Crystal & Case & Method & Remark & Result \\
\hline
MoCl$_5$ adsorbed on Mo(110) with an H precoverage of 5.3 nm⁻² & 1.12 nm² cell & rev-vdW-DF2 & it may split as it lands & shortest adsorbate-surface Mo-Mo bond length 2.55 Å; minimum adsorbate–surface Cl–Mo distance 2.50 Å; largest Mo-Cl bond length inside the adsorbate 2.82 Å \\
Mo((CH3)3CN)2(HN(CH3)2)(NH) adsorbed on Mo/N-terminated β-Mo2N(001) & - & rev-vdW-DF2 & - & shortest adsorbate-surface Mo-Mo bond length 2.78 Å; minimum adsorbate–surface H–Mo distance 2.14 Å; minimum adsorbate–surface N–Mo distance 1.98 Å; longest intra-adsorbate C-C bond length 1.54 Å; largest Mo-N bond length inside the adsorbate 2.38 Å; largest C-N bond length inside the adsorbate 1.48 Å \\
MoF5 adsorbed on Si-terminated tetragonal MoSi2(112) & - & rev-vdW-DF2 & - & shortest adsorbate-surface Mo-Mo bond length 2.86 Å; minimum adsorbate–surface Mo–Si distance 2.87 Å; minimum adsorbate–surface F–Si distance 1.73 Å; largest Mo-F bond length inside the adsorbate 2.29 Å \\